Simulation summary

Formula  Case  Method  Remark  Result
a free-standing (001) film of 6 cation layers cut from polar orthorhombic (Pca21) HfO2  polar axis c, with 2 H2O taken up on each face per 26 Å² cell, faces named by its polarization as cut  r2SCAN on r2SCAN+rVV10 geometries  not checked against measurements  parent-crystal ΔE vs. bulk monoclinic (P21/c) 61.7 meV per cation
a free-standing (011) film of 8 cation layers cut from polar orthorhombic (Pca21) Hf0.5Zr0.5O2  polar axis c, Hf and Zr in alternate planes, with 1 × (O replaced by 2 F) on each face per 37 Å² cell, faces named by its polarization as cut  r2SCAN+rVV10  not checked against measurements  parent-crystal ΔE vs. bulk monoclinic (P21/c) 38.7 meV per cation
unsupported 8-cation-layer (101) slab cleaved from ferroelectric o-ZrO2 (Pca21)  c as the polar axis, O exchanged for F on the negative surface and F⁻ adsorbed on the positive surface, 1 of each per 1×2 cell of area 74 Å²  one-shot HSE06 on r2SCAN+rVV10 orbitals and geometries  not checked against measurements  parent-crystal ΔE vs. bulk monoclinic (P21/c) 62.4 meV per cation; ionisation energy minus that of the adsorbate-free film (taken from the bulk valence band edge, mean of both sides) 0.66 eV